DFT results

Crystal	Space group	Case	Functional	Remark	Result
Co8Fe3Ga5	R-3m, No. 166	neutral gallium on the iron site (site 1 of 2), vs. pure elements, 48 atoms/cell	MACE-MPA-0 (machine-learned potential)	-	defect formation enthalpy ΔH_f -0.1 eV
CoPt2 (10-10) surface	P-62m, No. 189	18.9 Å thick film	HISS	-	electronic density of states near the Fermi level (within about 0.2 eV) 0.269 states/eV per atom; spin polarization ratio near the Fermi energy -25.10 %; maximum spin magnetic moment on a single atom 2.567 μ_B
Pd2PtSe3Te3	R3, No. 146	freestanding sheet, 4L	vdW-DF3-opt1	-	electronic density of states near the Fermi level (within about 0.2 eV) 0.402 states/eV per atom
B2Ir5Mg2Ti	P4/mbm, No. 127	zirconium-for-titanium substitution, 1 in every 4 substituted	DFT-HSE06	-	substitution energy E_sub 1.0 eV
BP2Ru3Sc3 (10-10) surface	P-62m, No. 189	22.6 Å thick film	HSE12s	-	calculated band gap 0.0 eV
KAgF4	I4/mcm	neutral Ag interstitial, 24-atom cell, from the pure elements	PBEsol+D3(BJ)	doubtful: it includes the strain energy of another functional's geometry	defect formation enthalpy ΔH_f 0.5 eV
Ca4PdN2	Cmcm	Sc substituting for Ca (4-fold site), 1 in 16	SevenNet-l3i5 (machine-learned potential)	-	substitution energy E_sub -0.8 eV
AsGa6P4Sb	Pm, No. 6	-	RS-DDH	-	calculated largest gap near E_F 0.955 eV; calculated gap between the highest occupied and lowest unoccupied levels 0.955 eV
AuKTe2 (100) surface	P4/mbm, No. 127	12.1 Å thick film	DFT-PBEsol	-	surface energy per unit area 0.1 J/m2
GeHf3N2	P63/mmc, No. 194	-	DFT-r2SCAN	-	electronic density of states near the Fermi level (within about 0.4 eV) 0.297 states/eV per atom
NbSi2Ti2	P4/mbm, No. 127	zirconium-for-titanium substitution, 1 in every 12 substituted	DFT-r2SCAN	-	cell parameter a 6.716 angstrom; lattice parameter c 3.450 angstrom; average distance from the impurity site to the 6 nearest atoms 2.696 angstrom; relative change in volume per atom 1.427 %
Ge2Si5Sn7	R3m, No. 160	arsenic-for-germanium substitution (next to 1 Si and 3 Sn), 1 in every 6 substituted	PET-OMat-S (machine-learned potential)	-	substitution energy E_sub 0.1 eV
Mg4Hf4Sb3As	Amm2	-	BLYP	doubtful: it includes the strain energy of another functional's geometry	excess enthalpy over a mechanical mixture of I4/mmm MgHfSb and I4/mmm MgHfAs 12.39 meV per atom
MgMn2Rh3	P4/mmm	neutral Rh-on-Mn antisite, 24-atom cell	optB88-vdW	doubtful	total spin moment m_s of the cell 28.36 μ_B
Br5CeCs2I	Cm, No. 8	-	SevenNet-l3i5 (machine-learned potential)	-	maximum zone-centre vibrational frequency of the computational cell 174.1 cm^-1; excess enthalpy over a mechanical mixture of P-3m1 Cs2CeBr6 and P-3m1 Cs2CeI6 5.299 meV per atom
ClHgTe	P-1, No. 2	freestanding sheet, 2L	mBEEF	-	E_vac − E_CBM 4.6 eV
Cl3KMn	P21/m, No. 11	neutral interstitial manganese, vs. pure elements, 30 atoms/cell	r2SCAN+rVV10	not the ground state; doubtful: it includes the strain energy of another functional's geometry	defect formation enthalpy ΔH_f 2.6 eV
AuRhO2	P63/mmc	(10-10) surface, 13.3 Å film	MACE-MPA-0 (machine-learned potential)	-	surface energy per unit area 0.8 J/m2
Ga2Mg3Pd3 (001) surface	Cmcm, No. 63	13.1 Å thick film	HSE03	-	electronic density of states near the Fermi level (within about 0.2 eV) 0.302 states/eV per atom
CaCu4Ni	P-6m2, No. 187	neutral interstitial calcium, vs. pure elements, 36 atoms/cell	PET-OMat-S (machine-learned potential)	-	defect formation enthalpy ΔH_f 2.6 eV
BaCaPt2Ga2	P-3m1	(11-20) surface, 4.4 Å film	DFT-HSE06	doubtful: it includes the strain energy of another functional's geometry	surface energy per unit area 0.7 J/m2
CdHg3Zn3Te7	R3m	neutral Te vacancy (site 2 of 7), 42-atom cell	DFT-HSE06	-	calculated largest gap near E_F 0.590 eV; calculated gap between the highest occupied and lowest unoccupied levels 0.590 eV
Bi3Ca2In2	C2/m, No. 12	-	PET-OMAD-S (machine-learned potential)	doubtful: it relaxed to a cell whose proportions differ from the given one's by over 8%	heat of formation -0.4 eV per atom
CaZn (110) surface	Pm-3m, No. 221	20.4 Å thick film	DFT-r2SCAN	-	electronic density of states near the Fermi level (within about 0.2 eV) 0.670 states/eV per atom